Calculated properties

Crystal	Method	Remark	Maximum zone-center phonon frequency (no LO-TO splitting) [cm-1]
CsCl-type AlCo	SevenNet-0 (machine-learned potential)	without LO-TO splitting	247